Simulation summary

When Sc4Al3N7 (space group R-3m) (R-3m-type order, 14% pairs of dissimilar atoms) is calculated with PBEsol, the cell volume per atom is 10.0 Å^3/atom.
When Fe3Co2Ni7 (space group Pmmm) ((001) plane strained biaxially by -1%) is calculated with MACE-MPA-0 (machine-learned potential), the cell volume per atom is 11.1 Å^3/atom.